## Ca2Sr3Sb3 (P6_3/mcm, #193), neutral O at an interstitial site (O(i)), 32-atom cell, from the pure elements
MACE-MPA-0 (machine-learned potential) results
E_form: -5.3 eV

## Al3AuCa3Ge2 (P31m, #157), neutral vacancy on the Ca sublattice (VCa), 27-atom cell, from the pure elements
DFT (PBEsol) results
E_form: 2.8 eV

## Nb14RuPt (Cmmm), neutral H interstitial, 32-atom cell, from the pure elements
SOGGA results
remark: doubtful: it includes the strain energy of another functional's geometry
E_form: -0.6 eV

## Sr8BaAs6 (R-3, #148), neutral As self-interstitial (As(i)), 30-atom cell, from the pure elements
SevenNet-0+D3(BJ) (machine-learned potential) results
remark: doubtful: it relaxed to a cell whose proportions differ from the given one's by over 8%
E_form: -0.1 eV

## Zn2Cd5STe6 (P1, #1), neutral S self-interstitial (S(i)), 28-atom cell, from the pure elements
hybrid DFT (HSE06) results
remark: doubtful: it includes the strain energy of another functional's geometry
E_form: 1.1 eV

## Mo4VGe3 (C2/c, #15), neutral Mo-on-vanadium antisite (Mo(V)), 32-atom cell, from the pure elements
hybrid DFT (HSE06) results
remark: doubtful: it includes the strain energy of another functional's geometry
E_form: 0.6 eV

## Sc2Mn3Fe (P63/mmc), neutral Mn-on-Fe antisite, 36-atom cell, from the pure elements
SevenNet-l3i5 (machine-learned potential) results
E_form: 0.0 eV

## HfTi3N (Pmn21), neutral N vacancy, 30-atom cell, from the pure elements
hybrid DFT (HSE06) results
remark: doubtful: it includes the strain energy of another functional's geometry
E_form: 4.4 eV